First-principles data

CaNiSb (space group I41md)
functional: DFT (PBE)
net magnetic moment μ: 0.0 μB per atom

orthorhombic PdAuSn8 (space group C222, orthorhombic)
functional: DFT-LDA
volume per atom: 24 Å3/atom

monoclinic Ta5MoC6 (space group C2/m, monoclinic)
functional: DFT (r2SCAN)
volume per atom: 11 Å3/atom

cubic perovskite CsCdF3 (space group Pm-3m, cubic)
functional: WC
lowest optical phonon frequency at Γ (imaginary shown as negative): 76.14 cm⁻¹

monoclinic PtNiSi2 (space group Pm, monoclinic)
functional: MACE-MPA-0 (machine-learned potential)
volume per atom: 14 Å3/atom

monoclinic Ti7TaSiC3 (space group Cm, monoclinic), [001], [010] shear strain component = +1.5%
functional: RPBE
density of states within about 0.4 eV of the Fermi energy: 0.704 states/eV per atom

monoclinic Zr3SnO8 (space group C2/m, monoclinic)
functional: SevenNet-l3i5 (machine-learned potential)
volume per atom: 13 Å3/atom

monoclinic GeSi2N4 (space group Pm, monoclinic), -2.25% (010) biaxial strain, out-of-plane dimension fixed
functional: DFT (PBE)
average nearest-neighbor distance: 1.732 Å
minimum first-shell coordination distance d_min of Ge: 1.800 Å
longest Ge–neighbour distance in the first coordination sphere: 1.834 Å

TaS2, sheet, -0.8% biaxial strain in its plane
functional: DFT (PBE)
density of states within about 0.2 eV of the Fermi energy: 0.744 states/eV per atom
strain-induced change in total energy: 2.083 meV atom⁻¹
average in-plane stress (tensile positive): -1.295 N/m

hexagonal RuAg (space group P-6m2, hexagonal), in the CoAg lattice
functional: DFT (PBE)
remark: doubtful
density of states within about 0.2 eV of the Fermi energy: 1.339 states/eV per atom
largest local magnetic moment (spin contribution): 0.000 μB
spin polarization near EF: 7.28 %

monoclinic Ge7Si9 (space group Pm, monoclinic)
functional: DFT (PBEsol)
average electron effective mass: 0.24 m₀

monoclinic CdZn3S3Se (space group Pm, monoclinic), (001) in-plane biaxial strain of +1.5%
functional: PBEsol+D3
computed energy band gap: 1.4 eV